When Co at the fcc Rh Σ9 (114)[1-10] symmetric tilt GB (energetically preferred site, 1.23 nm² of boundary area per solute atom) is calculated with r2SCAN meta-GGA, the shortest Co-Rh distance from the solute is 2.55 Å, the Bader charge of the Co solute is 0.47 e, the Hirshfeld magnetic moment of the Co solute is 2.17 μB and the Voronoi volume of the Co solute is 13.3 Å³.